DFT results

A free-standing 0.44 nm diameter [0001] nanowire of TaN [P-6m2] (4 atoms per repeat, as Ta2N2, 300 K, current along the wire) was studied in RPBE on rescaled r²SCAN geometries (remark: not checked against measurements), where its ballistic conductance Gb equals 1.60 G₀, its ballistic conductance normalised to cross-sectional area equals 0.818 ×10¹⁵ S/m², its bulk-normalized ballistic conductance per area equals 29.2, its conductivity relative to bulk at the same constant relaxation time equals 31.8 and its majority-spin ballistic conductance fraction G_maj/(G_maj + G_min) equals 69 %.

Within PBEsol, an isolated [111] nanowire with a diameter of 0.84 nm, made of AlCo [Pm-3m] (24 atoms per repeat, as Al12Co12, 300 K, current along the wire) (remark: not checked against measurements) is found to have a ballistic Landauer conductance at μ − EF = -0.2 eV of 5.06 G₀, a ballistic Landauer conductance at μ − EF = -0.1 eV of 7.00 G₀, a ballistic Landauer conductance at μ − EF = +0.1 eV of 4.95 G₀ and a ballistic Landauer conductance at μ − EF = +0.2 eV of 5.13 G₀.